the gas-phase abstraction TiBr4 + GeH3 → TiBr3 + GeH3Br
functional: ωB97X-D3(BJ)
first product's Hirshfeld charge on titanium: 0.40 e
length of the new germanium–bromine bond in the second reaction product: 2.30 Å
MBO(Ge–Br) for the new bond in the second product: 1.01
Hirshfeld charge at the Ge center of the second product: 0.30 e